fergusonite NbPrO₄ by r2SCAN -> mean Pr Bader volume 16.3 Å^3, mean Nb Bader volume 10.0 Å^3, mean O Bader volume 14.0 Å^3
Pt₂Rh₄Nb (P1, no. 1) by r2SCAN -> mean Nb Bader volume 11.6 Å^3, mean Rh Bader volume 14.5 Å^3, mean Pt Bader volume 16.4 Å^3